Computed values

Compound  Space group  System  Theory  Remark  Result
zinc-blende GaP  -  O_P-Te_P associate, charge +1, spin 1/2, about C1 symmetry, nucleus: Te with 4 Ga at 2.63 to 2.67 Å, part of the defect, 4.43 Å from the atom with the most spin  PBEsol on HSE06 geometries  this charge is never the stable one; the isotropic part lacks core polarization; in a test radical the isotropic part was over 25% off the all-electron value  isotropic ¹²⁵Te hyperfine coupling a 3.71 MHz; anisotropic ¹²⁵Te hyperfine constant b (A∥ = a + 2b) -9.99 MHz
the reaction W(CH3)Br4* → WBr4* + CH3* on W(110)  -  -  optB88-vdW//rev-vdW-DF2  this method puts whole depositions too far uphill  reaction energy with each species adsorbed separately -0.84 eV
cubic SiC  F4̄3m, cubic  in shear on (001) along [100], other stresses relaxed  DFT-r2SCAN  past the peak, where the crystal may have given way  strain energy at 36.8% shear strain 1274.2 meV/atom
the reaction MoHCp2* → MoH(Cp)* + (Cp)* on Mo(321)  -  -  harmonic transition-state theory on r²SCAN+rVV10//rev-vdW-DF2  the same calculation in rev-vdW-DF2 missed its lab check on barriers; an adsorbate's ring lies on the surface, and has nearly left its metal  log10 k_fwd (s⁻¹) at 200 °C 10.6; log10 k_fwd (s⁻¹) at 300 °C 11.0; log10 k_fwd (s⁻¹) at 400 °C 11.3
monoclinic ZrO₂  P2₁/c, monoclinic  Nb_Zr-Si_Zr associate, charge +1, C1 symmetry, local vibrational mode: the highest of 2, mainly a stretch of O-Si  RPBE at r²SCAN's lattice  its lab check passed, but had no case like this  wave number within the harmonic approximation 919 cm^-1
TS of the ligand exchange Ga(C₂H₅)₃(g) + SiCl(CH₃)₃(g) → Ga(C₂H₅)₂Cl(g) + Si(CH₂CH₃)(CH₃)₃(g)  -  singlet path  ωB97X-D3(BJ)  -  Si···C separation in the nascent bond 2.46 Å; forming-bond Si-C Mayer BO 0.37
a shorted capacitor of wurtzite Al0.67Sc0.33N (0001) between Ru(0001) electrodes  -  8 cation planes thick, ordered alloy with zigzag chains of the rarer cation, hcp Ru strained to fit the film, abrupt single-domain model, with 1/3 N added for each outermost cation at its top interface, at the bottom electrode  LDA on r²SCAN+rVV10 geometries  the same calculation in r2SCAN+rVV10 missed its lab check; includes any change in the interface's bonding  ΔφBn on switching P from pointing toward the electrode to pointing away from it -0.27 eV
•N≡Ga3 dangling bond with an added F, near the interface of SiO₂ on polar-face GaN  -  1.1 Å into the GaN from interface 2, the N face, (000-1), of GaN against SiO2  HISS  one site in one model; the site was built around H, so may be tight; a lower structure may be missing; not checked against measurements  reaction energy ΔE of passivation by atom exchange with F₂ molecules, for a Fermi level in the middle of the GaN band gap (ΔE < 0 if exothermic) -1.23 eV; passivation energy ΔE_pass with HF as precursor and 1/2 H₂ as by-product (negative = exothermic), EF at midgap of GaN 1.81 eV
SiH3Cl adsorbed on Si-terminated Mo3Si(110) precovered with 17.7 Mo per nm²  -  1.35 nm² cell  r²SCAN+rVV10//rev-vdW-DF2  the same calculation in rev-vdW-DF2 missed its lab check on clean surfaces; an adsorbed state may be short-lived; it may split as it lands  energy of adsorption (negative = exothermic) -0.96 eV
structurally amorphous Ir₄₈Ta₁₂N₄₀  -  melt-quenched  DFT-PBEsol  some light atoms bonded to each other; its elements have begun to separate, so it may depend on the cell's size; not fully relaxed; a learned potential made the glass  typical dNN(Ta–Ta) 3.13 Å; typical nearest-neighbor distance dNN from Ta sites to N atoms 1.98 Å; typical nearest-neighbor distance dNN from Ta sites to Ir atoms 2.74 Å; typical dNN(N–N) 2.63 Å; typical nearest-neighbor distance dNN from N sites to Ir atoms 1.99 Å; typical dNN(Ir–Ir) 2.58 Å
the aqueous equilibrium [TaO(OH)3(H2O)2] + C5H9NO4 ⇌ [Ta(C5H8NO4)(OH)4(H2O)] + H2O  -  ligand, in any protonation state: L-glutamate  ωB97M-V/C-PCM//B3LYP-D4 with no outer waters  not checked against measurements, and ωB97M-V/SMD's mean absolute error on binding constants is 9.3 log units  log10 equilibrium constant (25 °C) 6.3
amorphous InGaZnO4 of low density (5.24 g/cm³)  -  Ga atom (neighbours O at 1.84, 1.85 and 1.85 Å; H at 1.67 Å; nearest metal Zn at 2.86 Å; 1.67 Å from the defect) at an O vacancy holding one H (charge 0; as H on metal; the missing O was bonded to 2 Ga and 1 Zn; nearest metals Ga at 2.1 Å, Ga at 2.5 Å, Zn at 2.7 Å, Ga at 3.4 Å and In at 3.4 Å)  HSE06 on r²SCAN geometries  a learned potential made the glass; this form is never the stable one in HSE06  site-projected s spin magnetisation (PAW sphere) 0.016 electrons; on-site p spin magnetisation within the PAW radius 0.023 electrons; l = 2 spin population in the atom's PAW augmentation sphere 0.004 electrons
cubic RuTi  Pm3̄m, cubic  V_Ru–Cl complex, Cl next to 4 Ti and 1 Ru, including the vacancy's formation, Cl taken from Cl2 gas, removed Ru referred to the pure element  DFT-r2SCAN  not checked against measurements  E_sol (no ZPE) 3.34 eV; solution energy E_sol including zero-point energy 3.37 eV
SiH₃SiHSiH₃ adsorbate on the CoSi(100) slab with mixed Co–Si termination and a pre-existing adlayer of 3.4 CH₂CHCH₂ units per nm²  -  1.17 nm² cell  r²SCAN+rVV10//rev-vdW-DF2  the same calculation in rev-vdW-DF2 missed its lab check on clean surfaces; the layer rearranges into a higher form than its reference, and a lower one may exist; the slab's lower magnetic state isn't used  formation energy (reference species: SiH₄(g), H₂(g)) -1.34 eV; ΔΔE_ads vs. clean surface (positive = weaker binding) 2.61 eV
transition state for the protolysis reaction HfI₄ + CH₃CH(CH₃)OH → Hf(CH₃CH(CH₃)O)I3 + HI in the gas phase  -  singlet path  ωB97X-D3(BJ)  -  H···I separation in the nascent bond 1.72 Å; forming-bond H-I Mayer BO 0.75
α-quartz SiO2  P3221  P on Si's site next to interstitial H, net spin 1 μB at charge +1 and 0 μB at charge 0, in a metastable form at charge 0  DD-r²SCAN  it has rearranged away from the named sites; one charge is never the lowest (negative U)  ε(+/0) − Ev 4.56 eV; Ec − ε(+/0) 6.02 eV
a-In-Mg-O (In:Mg = 5:1) containing an H_i defect  -  charge -1, as a hydroxyl whose O is bonded to In at 2.13 Å, In at 2.18 Å, In at 2.36 Å, with the next O 1.58 Å from H  DFT-r2SCAN  a learned potential made the glass; this method's wavenumbers just missed their lab check  harmonic ν(O-H) 2861 cm^-1; r(O–H) 1.005 Å; H Bader charge 0.62 e
bare β-Si3N4(10-10)  -  C atom (bonded to 2 C and N) of intact adsorbed aniline, coverage 0.76 per nm²  r²SCAN on r²SCAN+rVV10 geometries  at best metastable, as a reacted form is lower; a bond of the surface opens  net Bader charge of the carbon atom in the ground state 0.11 e
F-substituted α-Al₂O₃(11̄02) (initially bare, 8.2 O replaced per nm², 2 F per replaced O)  -  reaction O(surface) + F2(g) → 2 F(surface) + 1/2 O2(g), 1.22 nm² cell  rev-vdW-DF2//r²SCAN+rVV10  not checked against measurements; a rebuilt layer, which a real surface needn't reach  mean reaction energy between zero coverage and this coverage -4.99 eV
gaseous ZnCl2(AsH3)  -  name: (arsine)dichlorozinc  binary-encounter-Bethe (BEB) theory on G0W0 levels//ωB97X-D3(BJ)  not checked against measurements  σ_ion (total, electron impact, 100 eV) 14.3 Å²; σ_ion (total, electron impact, 200 eV) 11.4 Å²; σ_ion (total, electron impact, 500 eV) 6.86 Å²; σ_ion (total, electron impact, 1000 eV) 4.25 Å²
NiCp2 adsorbed on Ru(0001), with a quarter layer of O in hcp hollows (2×2)  -  coverage 0.99 per nm², intact  r²SCAN+rVV10  partly dissociated, with a bond stretched by over 18%  shortest Ni(adsorbate)-Ru(surface) bond length 2.44 Å; largest Δr(Ni–C) upon adsorption 1.665 Å; maximum change in C–C bond length upon adsorption 0.067 Å; largest Δr(C–H) upon adsorption 0.012 Å
a-InGaZnO (In:Ga:Zn = 1:2:1)  -  Ga atom (neighbours O at 1.90, 1.91, 1.94 and 2.12 Å; H at 1.58 Å; nearest metal Zn at 2.90 Å; 1.58 Å from the defect) at an O vacancy with one H 3.5 Å away (charge -1; as H on metal; the missing O was bonded to 1 In and 2 Ga; the metals nearest to the vacant site are In at 1.5 Å, Ga at 1.7 Å, In at 2.6 Å, Ga at 2.9 Å and Ga at 3.2 Å)  DFT-r2SCAN  not checked against measurements; a learned potential made the glass; metals trap two of the electrons, and in HSE06 such forms are almost never as stable as charge +1; without the cell's charged background, about 0.2 eV higher per unit of positive charge; with the core hole its sign may differ  initial-state Ga 1s core-level shift (CLS) from the mean Ga binding energy in the defect-free film -0.52 eV; ΔEB(Ga 1s, initial state) with respect to the same site in the defect-free cell -0.43 eV
tetragonal InAlP₂  P4̄m2, tetragonal  Cd_Al  DFT-r2SCAN  -  number of unpaired electrons (q = 0) 1; number of unpaired electrons (q = -1) 0.0; local magnetic moment on the Cd atom in charge state 0, within its PAW sphere 0.02 μB
encounter complex of ReF₆ and (CH₃)₂NNH₂ in the gas-phase protolysis yielding Re(CH₃N(CH₃)NH)F₅ and HF  -  doublet  ωB97M-V//ωB97X-D3(BJ)  not checked against measurements; strong spin-orbit coupling is left out  enthalpy at 298 K with respect to the infinitely separated reactants -73.2 kJ mol⁻¹